## NdS$_{2}$(100) (P2$_{1}$/c) covered by CdSiAs$_{2}$(110) (I-42d)
r²SCAN+rVV10 with HSE06 band edges results
remark: 4f levels left out
ΔE$_{v}$ (CdSiAs$_{2}$ relative to NdS$_{2}$): 0.857 eV
ΔE$_{c}$ (CdSiAs$_{2}$ relative to NdS$_{2}$): 1.29 eV